DFT results

Formula; Space group; Case; Theory; Remark; Result
wurtzite-structure AlN containing 4.17 at.% calcium and 2.08 at.% tantalum relative to total cations; -; stress-free, Al45Ca2TaN48 SQS supercell, one configuration; r²SCAN+rVV10; -; "volume per cation site 21.37 Å³; c/a ratio 1.594; mean internal parameter u 0.3829"
OH-terminated amorphous HfO2 (6.7 OH nm⁻²); -; "reaction O-H* + HfI4 → O-HfI3* + HI at a full inhibitor layer of (dimethylamino)trimethylsilane (bound by SiMe3(NMe2) + H* → SiC3H9* + C2H7N; 2.5 per nm²), less one molecule per cell,, surface cell area 1.19 nm², p = 10 Pa"; transition-state theory on HSE06-D3(BJ)//r²SCAN+rVV10; "not checked against measurements; a higher saddle may lie on the way; a lower path may exist; from a constrained structure, not a true saddle; one patch of a glass that a learned potential made; the rate leaves out the wait in a deeper state, so may be far too fast; the top may be a constrained point on the way into the layer; with estimated vibrations"; "log10 of the net rate per site in s⁻¹, ignoring competing reactions (150 °C) 2.3; log10 of the net rate per site in s⁻¹, ignoring competing reactions (250 °C) 3.8; log10 of the net rate per site in s⁻¹, ignoring competing reactions (350 °C) 3.9"
Ca-doped polar orthorhombic Hf0.5Zr0.5O2 (Pca2₁) with Ca on 6.25% of cation sites and charge-compensating vacancies on 3.12% of O sites; -; σ = 0, Hf15Zr15Ca2O62 SQS (one configuration), homogeneous P reversal through Pbcm, O anions traversing the metal planes; r2SCAN; "the same calculation in r2SCAN+rVV10 missed its lab check; real films switch at far lower fields"; "intrinsic coercive field from the path's steepest slope (forward) 18.5 MV/cm; intrinsic coercive field from the path's steepest slope (backward) 18.6 MV/cm"
gas-phase reaction Ru(EtCp)Et(CO)2 + NH3 → RuEt(NH2)(CO)2 + EtCpH; -; -; transition-state theory on r²SCAN-D4//PBE0-D3(BJ); "not checked against measurements; the saddle lies below the separated products; the barrier from the reactants' complex may be much higher"; "log10 of the rate per molecule in s⁻¹ under 100 Pa of the co-reactant (200 °C) -11.6; log10 of the rate per molecule in s⁻¹ under 100 Pa of the co-reactant (300 °C) -9.2; log10 of the rate per molecule in s⁻¹ under 100 Pa of the co-reactant (400 °C) -7.6"
indium gallium oxide (amorphous, 1 In per 1 Ga); -; "In atom (neighbours O at 2.12, 2.13, 2.15, 2.22 and 2.26 Å; H at 1.83 Å; nearest metal Ga at 3.06 Å; 1.83 Å from the defect) at interstitial H (charge -1; as H on metal; nearest metals In at 1.8 Å, Ga at 2.3 Å, Ga at 2.9 Å, In at 3.0 Å and Ga at 3.2 Å)"; r2SCAN; "not checked against measurements; a learned potential made the glass; usually not the lowest form at this charge; without the cell's charged background, about 0.2 eV higher per unit of positive charge; with the core hole its sign may differ"; "initial-state In 1s binding-energy shift (relative to its element's mean in the defect-free film) -0.72 eV; initial-state In 1s binding-energy shift (relative to the same atom without the defect) -0.72 eV"
single O adsorbate per surface cell on the (010) surface of MnP-type PdSi; -; in-plane cell area 137 Å²; r²SCAN + Boltzmann transport; this method missed its lab check on pure metals; "diffuseness 1 - p of electron scattering (share of drift momentum lost, 0 if specular) 0.724; added resistivity times thickness per surface of a thick film (averaged over current directions) 16.65 μΩ cm nm; added resistivity times thickness per surface of a thick film (current along [100]) 13.79 μΩ cm nm; added resistivity times thickness per surface of a thick film (current along [001]) 19.50 μΩ cm nm; diffuse-scattering cross-section per defect 37.8 Å²; rise in resistivity times thickness over the clean surface's, scaled to one defect per nm² 8.70 μΩ cm nm"
ScPtSi; Pnma; r²SCAN meta-GGA geometry, axes labelled c, a, b from longest to shortest; r²SCAN + Boltzmann transport with a constant mean free path; "this method missed its lab check; so anisotropic that a polycrystal's value can lie far from the mean"; "ordinary weak-field Hall coefficient at 295 K (negative if electron-like) (field along a) 3.93 ×10⁻¹⁰ m³/C; ordinary weak-field Hall coefficient at 295 K (negative if electron-like) (field along b) 2.14 ×10⁻¹⁰ m³/C; ordinary weak-field Hall coefficient at 295 K (negative if electron-like) (field along c) 3.08 ×10⁻¹⁰ m³/C; ordinary weak-field Hall coefficient at 295 K (negative if electron-like) (averaged over directions) 3.05 ×10⁻¹⁰ m³/C"
bare TiSi2 (001) substrate (C54 phase); -; "surface Ti atom (bonded to 8 Si, and to Cl of the adsorbate; 0.1 Å above the adsorbate-free surface's top heavy atom) beside reacted Si2Cl6 (split into Cl2Si2 (on Si and Ti), 3 × Cl (on Ti) and Cl (on Si and Ti)), θ = 0.64 nm⁻²"; r²SCAN ΔSCF on r²SCAN+rVV10 geometries; "its lab check passed, but had no case like this; the thin slab distorts; the surface is metastable, as it has a lower form; other products may be lower"; "core-level Ti 2p3/2 binding-energy shift (relative to the substrate's own line) 0.83 eV; initial-state part of the Ti 2p3/2 shift (relative to the substrate's own line) 1.04 eV; final-state (screening) part of the Ti 2p3/2 shift (relative to the substrate's own line) -0.21 eV"
SiC (4H polytype, (000-1) surface, each top C singly H-terminated); -; etch step (*Si)3CH + HF(g) → (*Si)2CH2 + *SiF (HF breaking the C-Si back bond), cell area 0.98 nm²; HSE06-D3(BJ)//r²SCAN+rVV10; on the hexagonally stacked one of this polytype's two terraces; "calculated gap of the thin slab with its surface states (before the step) 3.52 eV; highest occupied level of the slab (before the step, relative to vacuum) -4.45 eV; lowest unoccupied level of the slab (before the step, relative to vacuum) -0.93 eV"
β-Si3N4(0001) terminated with 6.0 NH2 and 6.0 NH groups per nm²; -; reaction N-H* + Zr(NMe2)4 → N-Zr(NMe2)3* + HNMe2 (first ligand exchange), 1.50 nm² supercell; r²SCAN+rVV10; -; "Bader charge of the reacting H atom at the transition state 0.49 e; Bader charge of the reacting Zr atom at the transition state 2.39 e"
rutile (TiO2); -; titanium-site platinum (Pt_Ti); DD-RSH-CAM; a charge may not be stable; emission width at 300 K (electron capture at charge +1) 0.69 eV
the reaction AlHF* → AlF* + H* on Ru(0001); -; -; optB88-vdW//rev-vdW-DF2; the same calculation in rev-vdW-DF2 missed its lab check; activation barrier from the adsorbed reactant 0.05 eV